Simulation summary

HSE06 gives Ca2SbI [R-3m] a calculated Eg (direct) of 2.17 eV.